* Cr single atom on freestanding 1H-MoS2 (monolayer) with a 21.8° tilt grain boundary of 5-7 dislocation cores and Mo-Mo bonds: rev-vdW-DF2 on r2SCAN+rVV10 geometries (remark: the same calculation in r2SCAN+rVV10 missed its lab check) binding energy (at its deepest site, against the free atom, positive if bound) 3.44 eV, energy relative to the free atom (at the transition state for passing through) -2.95 eV, energy relative to an adatom on the pristine sheet (at its deepest site) -2.06 eV, energy relative to an adatom on the pristine sheet (at the transition state for passing through) -1.57 eV